Al2GaYN4 in P3m1, No. 156, -3% uniaxial strain along [0001] / GLLB-SC / calculated band gap 3.63 eV
AlZr4N3 in P63/mmc, No. 194, at 5 GPa / DFT-LDA / density of states within about 0.4 eV of the Fermi level 0.248 states/eV per atom
ordered Hf0.5Zr0.5TaSi2 in Pm, No. 6 / DFT (PBEsol) / density of states within about 0.2 eV of the Fermi level 0.401 states/eV per atom
HfSi2O6 in C222, No. 21, -1.6% biaxial strain in the (100) plane / PET-OMat-S (machine-learned potential) / volume 17.0 Å³ per atom